According to PBEsol, the neutral boron interstitial (Bᵢ) in Pd₂Au (space group I4/mmm, No. 139) (27-atom simulation cell, Pd-rich chemical potentials) (remark: doubtful) has a defect formation energy of -0.90 eV. According to HSE06, neutral antisite silicon on the germanium sublattice (Si_{Ge}) (14-fold site) in Ta₂WGe₃Si₃ (space group C2, No. 5) (27-atom cell, chemical potentials of the pure elements) (remark: doubtful: it includes the strain energy of another functional's geometry) has a defect formation energy of -0.50 eV. At the PBEsol level, the neutral gallium vacancy (V_{Ga}) (next to 2 N and 2 P) in Ga₃NP₂ (space group Imm2, No. 44) (30-atom cell, chemical potentials of the pure elements) shows a defect formation energy of 3.69 eV. At the HSE12s level, the (10-10) surface of BaGdO3 (space group R-3c) (5.3 Å film) shows a magnetic moment of 1.20 μB per atom. According to PBEsol, NbCuAl(1 0 0) surface (space group I4mm, No. 107) (slab thickness = 4.3 Å) has a DOS within ~0.2 eV of EF of 0.556 states/eV per atom. According to r2SCAN, IrCo₂Ag(112̄0) surface (space group R3̄m, No. 166) (slab thickness = 6.6 Å) has a DOS within ~0.2 eV of EF of 0.778 states/eV per atom, a degree of spin polarisation around EF of -38.09 % and a maximum spin magnetic moment on a single atom of 2.139 μB. According to r2SCAN, SbP₃ (space group R3, No. 146) has a G_Hill of 18.24 GPa, a Young's modulus E in the Hill approximation of 46.89 GPa, an elastic constant C11 of 65.34 GPa, an elastic constant C12 of 32.26 GPa, an elastic constant C13 of 22.10 GPa and an elastic constant C33 of 50.04 GPa. At the r2SCAN level, Ta₄CN(0 1 0) surface (space group C2/m, No. 12) (slab thickness = 4.6 Å) shows a mean NN distance of 2.086 Å, a geometric slab thickness excluding atomic radii of 3.071 Å and a shortest nearest-neighbor distance of 2.022 Å. According to PBEsol, V₂Al₃ (space group Cmcm, No. 63) has a DOS within ~0.4 eV of EF of 0.864 states/eV per atom. At the M11 level, Mn substituting for Cr in CrN (space group I4/mmm) (1 in 16) (remark: doubtful: the k-mesh, or the interpolation on it, may be too coarse) shows a calculated HOMO-LUMO energy gap ΔEHL of 0.000 eV. According to MS-B86bl, a 2D form of SnPt₃S₂Se₆ (space group Pm, No. 6) (N = 2 layers) (remark: doubtful) has an ionization energy of 5.59 eV. According to PBEsol, P substituting for O in alpha-TeO2 (space group P41212) (12.5% P) has a calculated widest band gap in the vicinity of the Fermi level of 0.735 eV and a calculated HOMO-LUMO energy gap ΔEHL of 0.000 eV. In the lab, undoped TeO2 (α, P41212) shows an optical gap of 3.75 eV. At the r2SCAN level, Ru2CoAl2 (space group I4/mmm) shows a volume of 13.3 Å³/atom. At the N12 level, Sr₂ZnPBi (space group P2₁/m, No. 11) (remark: without LO-TO splitting) shows a highest phonon wavenumber at q = 0 (without LO–TO splitting) of 368 cm^-1. At the MACE-MPA-0 (machine-learned potential) level, NiPd2Sn4 (space group P1) shows a volume of 20.3 Å³/atom. According to rVV10, a 2D form of AsSe₂ (space group C2/m, No. 12) (N = 2 layers) has a cleavage energy Ecl of 0.42 J m⁻². According to HSE06, oxygen incorporated on the nitrogen sublattice (O_{N}) (site 2 of 3) in wurtzite-derived Zn₃MoN₄ (site fraction 1/16) has a calculated widest band gap in the vicinity of the Fermi level of 2.190 eV, a calculated HOMO-LUMO energy gap ΔEHL of 1.023 eV, a net spin magnetization integrated over the cell of 1 μB and a maximum spin magnetic moment on a single atom of 0.743 μB. At the MS1 level, the neutral rhodium vacancy (V_{Rh}) in Rh₂Pt (space group I4/mmm, No. 139) (27-atom simulation cell, Pt-rich chemical potentials) (remark: doubtful: it includes the strain energy of another functional's geometry) shows a defect formation energy of 1.65 eV. At the vdW-DF3-opt1 level, bromine incorporated on the sulfur sublattice (Br_{S}) (site 1 of 2) in SnPtS₂Te₂ (space group P3m1, No. 156) (site fraction 1/8) (remark: doubtful: it includes the strain energy of another functional's geometry) shows a substitution energy E_sub of -0.36 eV. At the PBEsol level, chlorine incorporated on the sulfur sublattice (Cl_{S}) in Cu₂HgSnS₂Se₂ (space group C2, No. 5) (site fraction 1/8) shows a substitution energy E_sub of 0.22 eV. At the HSE06 level, Hf₂FeCu(1 1 0) surface (space group P4/mmm, No. 123) (slab thickness = 4.4 Å) (remark: doubtful) shows a workfunction of 3.82 eV. At the r2SCAN level, palladium incorporated on the tantalum sublattice (Pd_{Ta}) in ditantalum silicide (space group I4/mcm, No. 140) (site fraction 1/16) shows a lattice parameter a of 6.159 Å, a unit-cell parameter c of 5.033 Å, a ⟨d⟩ from the doped site to its 15 NNs of 3.012 Å and a relative change in volume per atom of -0.611 %. According to HSE12, La₂AsTe(112̄0) surface (space group R3̄m, No. 166) (slab thickness = 11.0 Å) has a workfunction of 2.63 eV. At the PBEsol+DMFT level, the (11-20) surface of Ti4SnN2O (space group P-6m2) (4.6 Å film) shows a largest persistent d-electron local moment in the paramagnet of 0.254 μB, a largest equal-time local magnetic moment of any d shell of 1.540 μB and a m*/m_band of 1.274. According to HSE12s, the neutral platinum vacancy (V_{Pt}) (site 1 of 2) in Pt₂Ni₂Cu₂Al₉ (space group P3m1, No. 156) (45 atoms per supercell) has a DOS within ~0.4 eV of EF of 0.170 states/eV per atom. According to HSE06, Y₂CuAl₃(0 1 0) surface (space group Cm, No. 8) (slab thickness = 6.6 Å) (remark: doubtful: it includes the strain energy of another functional's geometry) has a surface energy γ of 1.38 J m⁻². According to PET-OMat-S (machine-learned potential), silver incorporated on the gallium sublattice (Ag_{Ga}) in Ga₂Se₂Te (space group I4₁md, No. 109) (site fraction 1/12) has a substitution energy E_sub of 2.13 eV. According to r2SCAN, tantalum incorporated on the vanadium sublattice (Ta_{V}) in VMo₇ (space group P4/mmm, No. 123) (site fraction 1/4) has a DOS within ~0.4 eV of EF of 0.516 states/eV per atom. According to HSE06, Zr₅Zn(1 1 0) surface (space group P4/mmm, No. 123) (slab thickness = 6.7 Å) has a calculated band gap of 0.00 eV. At the r2SCAN level, zinc diphosphide(1 0 0) surface (space group Pna2₁, No. 33) (slab thickness = 9.2 Å) shows an ionization energy of 5.15 eV. According to PBEsol, Ir₅AuZn₆ (space group Immm, No. 71) has a DOS within ~0.4 eV of EF of 0.544 states/eV per atom. At the SCAN level, TiBrCl (space group Cm, No. 8) (remark: doubtful: it includes the strain energy of another functional's geometry) shows a heat of formation of -1.59 eV/atom.